Q: What does r2SCAN give for the (10-12) surface plane of hcp Y?
A: The surface formation energy is 1.08 J m⁻².

Task: estimate the r2SCAN result for the (0 0 1) surface plane of CuFeTa4 (space group #124).
Answer: surface formation energy 2.74 J m⁻²

Q: What does r2SCAN give for the (1 0 0) surface plane of PbB2Se4 (space group #97)?
A: The surface formation energy is 0.24 J m⁻².

Task: estimate the r2SCAN result for the (210) surface of Sc3CdN (space group Pm-3m).
Answer: surface formation energy 1.86 J m⁻²

Q: What does r2SCAN give for the (1 1 0) surface plane of A15 Nb3Te?
A: The surface formation energy is 1.59 J m⁻².

Q: What does r2SCAN give for the (02-21) surface of In2Te (space group P-3m1)?
A: The surface formation energy is 0.24 J m⁻².

Q: What does r2SCAN+rVV10 give for the (-1 2 1) surface plane of AuAg7Pd4 (space group #1)?
A: The surface formation energy is 1.40 J m⁻².

Task: estimate the r2SCAN result for the (10-3) surface of ScTa3N6 (space group P21/m).
Answer: surface formation energy 1.19 J m⁻²

Q: What does r2SCAN+rVV10 give for the (1 1 3) surface plane of Al2Pd2La (space group #129)?
A: The surface formation energy is 1.51 J m⁻².

Task: estimate the r2SCAN result for the (1 0 5) surface plane of Co2NdB2 (space group #139) (ISPIN = 1).
Answer: surface formation energy 2.11 J m⁻²

Q: What does r2SCAN give for the (001) surface of CuSn2As3 (space group Cc)?
A: The surface formation energy is 0.66 J m⁻².

Q: What does r2SCAN give for the (10-11) surface plane of Al2SrGe2 (space group #164)?
A: The surface formation energy is 0.58 J m⁻².

Task: estimate the r2SCAN result for the (1 1 0) surface plane of ErLiO2 (space group #14).
Answer: surface formation energy 1.01 J m⁻²

Q: What does r2SCAN give for the (1 0 -1) surface plane of Ag5YBa2S6 (space group #12)?
A: The surface formation energy is 0.51 J m⁻².

Q: What does r2SCAN+U give for the (3 1 0) surface plane of spinel Fe2MnO4?
A: The surface formation energy is 1.44 J m⁻².

Task: estimate the r2SCAN result for the (101) surface of KAg7Ta4Nb4O24 (space group I4mm).
Answer: surface formation energy 1.12 J m⁻²